r2SCAN meta-GGA gives an O atom (bonded to 2 Ga and 1 Zn; 2.84 Å from the defect) at interstitial H (charge -1; as a hydroxyl; nearest metals Zn at 2.6 Å, In at 2.7 Å, In at 2.7 Å, Ga at 3.0 Å and Ga at 3.3 Å) in low-density amorphous InGaZnO4 (5.24 g/cm³) (remark: not checked against measurements; a learned potential made the glass; metals trap two of the electrons, and in HSE06 such forms are almost never as stable as charge +1; includes a lasting rearrangement of the glass; without the cell's charged background, about 0.2 eV higher per unit of positive charge; with the core hole its sign may differ) an initial-state O 1s core-level binding energy shift relative to the O average in the defect-free film of 0.04 eV and a change in the atom's initial-state O 1s binding energy on introducing the defect of 0.23 eV. r2SCAN ΔSCF predicts that a pair made of Cu substituting for Zn and the O vacancy (Cu(Zn)–V(O)) in wurtzite ZnO (P6_3mc, hexagonal) (charge -1, atom: Zn with 4 O at 1.95 to 1.99 Å, 3.2 Å from the defect) (remark: such values missed their lab check, which had only other elements) has a change in zinc 2p binding energy from its perfect-crystal value of -0.48 eV, an initial-state contribution to the Zn 2p core-level shift relative to the perfect crystal of -0.45 eV and a final-state relaxation contribution to the Zn 2p BE shift from the perfect-lattice value of -0.03 eV. LAK on r2SCAN geometries predicts that a hydroxyl's H at interstitial H (charge -1; with two electrons trapped on metals) in amorphous In-Zn oxide (In:Zn = 1:3) (remark: such values missed their lab check, which had only other elements; a learned potential made the glass; most sites may ionize in a larger cell; some sites include a lasting rearrangement of the glass; most sites are probably less stable than at charge +1) has a ²H C_Q magnitude (mean of 16 sites) of 0.215 MHz, a min. absolute ²H QCC (C_Q, 16 sites) of 0.085 MHz, a max abs(C_Q) for ²H over 16 sites of 0.295 MHz, a 1σ variation over 16 sites in the unsigned ²H NMR quadrupolar coupling C_Q of 0.059 MHz, a site-averaged ²H NMR quadrupolar coupling magnitude C_Q (8 sites whose oxygen is bonded to 1 indium and 2 zinc neighbours) of 0.215 MHz and a size of the quadrupole coupling C_Q of ²H (mean over the 3 sites where its O is bonded to 3 Zn) of 0.207 MHz. RPBE//rev-vdW-DF2 predicts that atomic N adsorbed on Si-terminated CoSi2(111) precovered with 16.1 Si per nm² (supercell area of 1.12 nm²) (remark: the same calculation in rev-vdW-DF2 missed its lab check on clean surfaces; the surface itself rearranges) has a formation energy with NH3(g) and H2(g) as reference states of 1.57 eV and an adsorption energy difference from the bare surface (positive if weaker) of -0.20 eV.